Simulation summary

Cd6ZnHgSe8 (P1) was studied in PW91 (remark: doubtful: it includes the strain energy of another functional's geometry), where its alloy formation enthalpy from the Pc parent compounds Cd₃ZnSe₄ and Cd₃HgSe₄ equals -0.319 meV/atom.